| compound | space group | theory | result |
|---|---|---|---|
| LuLiSTe | R3̄m | r2SCAN meta-GGA | CBM effective mass 0.81 m0 |
| RbCsHg2As2 | P-3m1 | SevenNet-l3i5 (machine-learned potential) | mean atomic volume 35.3 A^3/atom |